According to DFT (PBE), a neutral O-site vacancy (next to 1 Hf and 2 Ti) in GeHfO₈Ti₂ (#10) (24-atom supercell, elemental reference states) has a defect formation enthalpy ΔHf of 5.29 eV.